DFT results

DFT-HSE06 gives InTi$_3$S$_6$ (R-3) an electronic density of states near the Fermi level (within about 0.4 eV) of 0.295 states/eV per atom.
optB88-vdW gives the neutral Pd self-interstitial in PdHfSi (Pnma) (24-atom host supercell, chemical potentials taken from the elemental phases) (remark: doubtful: it includes the strain energy of another functional's geometry) a formation energy E$_f$ of 4.60 eV.
DFT-PBEsol gives a neutral Sr vacancy (15-fold site) in Sr3Ga3Al2 (P21/m) (32-atom cell, from the pure elements) a formation energy E$_f$ of 2.27 eV.
CHGNet 0.3.0 (machine-learned potential) gives CrGeO$_4$(110) surface (I4$_1$md) (film 4.4 angstroms in thickness) a surface energy σ of 0.70 J/m^2.
DFT-r2SCAN gives Co$_2$Sc$_5$(001) surface (C2/c) (film 12.6 angstroms in thickness) a surface energy σ of 1.46 J/m^2.
DFT-r2SCAN predicts that VBa$_2$O$_4$ (I4/mmm) has a max. atomic spin moment m$_s$ of 0.975 Bohr magnetons.
DFT (LDA) gives a substitutional Sb impurity at the Sc site (15-fold site) in Sc$_5$Si$_3$ (P6$_3$/mcm) (substitution level 1/20) (remark: doubtful: it includes the strain energy of another functional's geometry) an energy of substitution of 1.33 eV.
SevenNet-l3i5+D3(BJ) (machine-learned potential) predicts that HfIn$_2$SiO$_7$ (Cm) has a ΔH$_f$ of -2.43 eV atom⁻¹.